Computed values

LaAuGa6 (space group P4/mmm) was studied in WC, where its DOS near E<sub>F</sub> (about ±0.4 eV) equals 0.279 states/eV per atom.

Fe2 Ir5 Rh5 (space group No. 2) was studied in DFT-r2SCAN (remark: not the ground state), where its DOS near E<sub>F</sub> (about ±0.4 eV) equals 0.999 states/eV per atom, its spin polarization ratio near the Fermi energy equals 2.96 % and its maximum local spin moment equals 3.179 Bohr magnetons.

Within DFT-HSE06, a neutral Ag-on-Co antisite defect in Ag1 Co2 Sc5 (space group No. 69) (simulation box of 32 atoms) is found to have a DOS near E<sub>F</sub> (about ±0.4 eV) of 0.737 states/eV per atom.

Sb substituting for Sn in Mo6SnSe8 (space group R-3) (1 in 4) was studied in mBEEF, where its DOS near E<sub>F</sub> (about ±0.4 eV) equals 0.434 states/eV per atom.

Within vdW-DF2, Hf at the vanadium position in Ge1 V1 Zr1 (space group No. 139) (substitution level 1/10) is found to have a DOS near E<sub>F</sub> (about ±0.4 eV) of 0.663 states/eV per atom.

Within DFT-r2SCAN, a neutral Mo-on-vanadium antisite defect (next to 8 Mo and 6 V) in Mo2 Pd1 V3 (space group No. 123) (simulation box of 24 atoms) is found to have a DOS near E<sub>F</sub> (about ±0.4 eV) of 0.963 states/eV per atom.

Within DFT-HSE06, ordered TaWS<sub>1.5</sub>Se<sub>2.5</sub> (space group No. 156) is found to have a DOS near E<sub>F</sub> (about ±0.4 eV) of 0.281 states/eV per atom.

Within optB86b-vdW, Nb at the Cr position in cubic Laves phase TaCr<sub>2</sub> (substitution level 1/16) is found to have a DOS near E<sub>F</sub> (about ±0.4 eV) of 1.009 states/eV per atom.

Within r2SCAN+rVV10, Mo2 Te8 V1 W1 (space group No. 25) is found to have a DOS near E<sub>F</sub> (about ±0.4 eV) of 0.322 states/eV per atom, a spin polarization ratio near the Fermi energy of -16.80 % and a maximum local spin moment of 1.237 Bohr magnetons.

Within DFT-r2SCAN, In substituting for V in Fr2VBr6 (space group Fm-3m) (1 in 4) (remark: doubtful: the cells may be in different spin or electronic states, so their differences needn't come from the stated change) is found to have a DOS near E<sub>F</sub> (about ±0.4 eV) of 0.515 states/eV per atom and a spin polarization ratio near the Fermi energy of 34.10 %.

A neutral Sr vacancy in BaSr2InO (space group P4/mmm) (30-atom cell) was studied in EV93, where its DOS near E<sub>F</sub> (about ±0.4 eV) equals 0.689 states/eV per atom.

Ni at the In position (11-fold site) in In3 Pt2 (space group No. 164) (substitution level 1/18) was studied in DFT-r2SCAN, where its DOS near E<sub>F</sub> (about ±0.4 eV) equals 0.328 states/eV per atom.